Calculated properties

AlBNP (P3m1, trigonal), -2% uniaxial strain along [1-100] | PET-MAD-S 1.6 (machine-learned potential) | lattice thermal conductivity (κxx + κyy + κzz)/3 at 300 K 208.6 W/mK | basal-plane (⊥ c) lattice thermal conductivity at T = 300 K 244.1 W/mK | c-axis component of the lattice thermal conductivity tensor at 300 K 137.8 W/mK | average lattice thermal conductivity of the isotopically pure crystal at 300 K 213.8 W/mK
Li2O3Si (Cmc2_1, orthorhombic) | r²SCAN | lattice thermal conductivity (κxx + κyy + κzz)/3 at 300 K 11.95 W/mK | average lattice thermal conductivity of the isotopically pure crystal at 300 K 12.08 W/mK
ordered Mg0.5Zn0.5O (I4_1/amd, tetragonal), -0.8% uniaxial strain along [001] | r²SCAN | lattice thermal conductivity (κxx + κyy + κzz)/3 at 300 K 17.62 W/mK | basal-plane (⊥ c) lattice thermal conductivity at T = 300 K 17.85 W/mK | c-axis component of the lattice thermal conductivity tensor at 300 K 17.16 W/mK | average lattice thermal conductivity of the isotopically pure crystal at 300 K 17.87 W/mK
O4SiZn2 phase II | r²SCAN | lattice thermal conductivity (κxx + κyy + κzz)/3 at 300 K 10.49 W/mK | basal-plane (⊥ c) lattice thermal conductivity at T = 300 K 10.17 W/mK | c-axis component of the lattice thermal conductivity tensor at 300 K 11.14 W/mK | average lattice thermal conductivity of the isotopically pure crystal at 300 K 10.76 W/mK
O4SbSc (Cmmm, orthorhombic), -1.6% uniaxial strain along [010] | PET-OMat-S+D3(BJ) (machine-learned potential) | lattice thermal conductivity (κxx + κyy + κzz)/3 at 300 K 30.70 W/mK | average lattice thermal conductivity of the isotopically pure crystal at 300 K 30.87 W/mK
Mg4ZnO5 (I4/mmm), at 12 GPa | PET-OMat-S (machine-learned potential) | lattice thermal conductivity (κxx + κyy + κzz)/3 at 300 K 26.64 W/mK | basal-plane (⊥ c) lattice thermal conductivity at T = 300 K 30.31 W/mK | average lattice thermal conductivity of the isotopically pure crystal at 300 K 28.36 W/mK
O2SrZn (Pnma, orthorhombic) | PBEsol | lattice thermal conductivity (κxx + κyy + κzz)/3 at 300 K 4.603 W/mK | average lattice thermal conductivity of the isotopically pure crystal at 300 K 4.643 W/mK
wurtzite BeSe (P6_3mc, hexagonal) | PBEsol | lattice thermal conductivity (κxx + κyy + κzz)/3 at 300 K 88.53 W/mK | basal-plane (⊥ c) lattice thermal conductivity at T = 300 K 89.75 W/mK | c-axis component of the lattice thermal conductivity tensor at 300 K 86.09 W/mK | average lattice thermal conductivity of the isotopically pure crystal at 300 K 206.9 W/mK